Simulation summary

Sr$_{3}$C$_{3}$Te (P$\bar{6}$m2) was studied in r2SCAN meta-GGA, where its volume equals 24 Å³/atom. Within r2SCAN+rVV10, C4H3KN2O2S (P2/c) is found to have a field gradient Vzz (S) of 21.5 ×10²¹ V/m², a field gradient's asymmetry (S) of 0.57, a quadrupole coupling size (S) of 36.1 MHz and a highest NQR line (S) of 19.0 MHz. Within r2SCAN meta-GGA, Ca$_{2}$LaNi$_{4}$Al$_{2}$ (C2/m) is found to have a states at the Fermi level per eV per atom of its element (Ca 3d) of 0.29, a states at the Fermi level per eV per atom of its element (La 5d) of 0.63, a states at the Fermi level per eV per atom of its element (La 4f) of 0.088, a states at the Fermi level per eV per atom of its element (Ni 3d) of 0.45 and a states at the Fermi level per eV per atom of its element (Al 3p) of 0.66. Within r2SCAN meta-GGA, Rb2TbNpO6 (Fm-3m) is found to have an energy of formation of -2.9 eV/atom. SrPt2ZnSi2 (P-3m1) was studied in r2SCAN meta-GGA, where its interband ε2 (0.5 eV) equals 39, its interband ε2 (0.75 eV) equals 19, its interband ε2 (1 eV) equals 15, its interband ε2 (1.25 eV) equals 11, its interband ε2 (1.5 eV) equals 9.6 and its interband ε2 (2 eV) equals 9.1. Within r2SCAN meta-GGA, LaPO (Cmcm) is found to have an electrons per atom (filled shells, La 5d) of 1.3, a band centre from the Fermi level (filled shells, La 5d) of -3.72 eV, an electrons per atom (filled shells, La 4f) of 0.2, a band centre from the Fermi level (filled shells, La 4f) of -2.78 eV, an electrons per atom (filled shells, P 3p) of 3.4 and a band centre from the Fermi level (filled shells, P 3p) of -3.11 eV. Cs$_{3}$GaAs$_{2}$ (P2$_{1}$/c) was studied in r2SCAN+rVV10 shifted to the HSE06 gap, where its refractive index at 589 nm (at 14° from a) equals 2.48, its refractive index at 589 nm (along b) equals 3.14 and its refractive index at 589 nm (at 23° from c) equals 3.34. Within r2SCAN meta-GGA, SrPt$_{6}$Ga$_{12}$ (R$\bar{3}$m) is found to have an interband ε2 (3 eV) of 17 and an interband ε2 (5 eV) of 7.9. Within r2SCAN meta-GGA, HfTaGe (Pnma) is found to have a colour CIELAB (L*) of 76, a colour CIELAB (a*) of 0.00, a colour CIELAB (b*) of 4 and a colour CIELAB (C*) of 4. TaVRuAl (F$\bar{4}$3m) was studied in r2SCAN meta-GGA, where its nearest neighbours (Ta–Ru) equals 2.69 Å, its nearest neighbours (Ta–V) equals 2.69 Å and its nearest neighbours (V–Al) equals 2.69 Å. RbFeTiS3 (Cmcm) was studied in r2SCAN meta-GGA, where its net moment equals 0.0 μB/atom. Within r2SCAN meta-GGA, MnS2 (Pnnm) (remark: metallic, and in good metals electrons carry most of the heat) is found to have a bulk over shear modulus of 2.09, a longitudinal sound speed of 5.70 km/s, a transverse sound speed of 3.08 km/s, a mean sound speed of 3.44 km/s, a Debye temperature of 395 K and a minimum lattice thermal conductivity of 0.98 W/(m K). Li2LaPrO2Te2 (P4mm, tetragonal) was studied in r2SCAN meta-GGA, where its mean electron mass equals 1.10 m_e. RbSbSe$_{2}$ (P$\bar{1}$) was studied in r2SCAN+rVV10, where its elastic constant (C45) equals 0.8 GPa, its elastic constant (C46) equals -0.4 GPa and its elastic constant (C56) equals -0.4 GPa. Tl2CdGeO4 (Pmn21) was studied in HSE06 hybrid DFT, where its calculated least direct gap equals 2.00 eV, its calculated band gap with spin-orbit coupling equals 1.87 eV and its calculated least direct gap with spin-orbit coupling equals 1.92 eV. KPuH2Br8 (P-1) was studied in r2SCAN+rVV10, where its largest spin moment within a sphere equals 3.50 μB.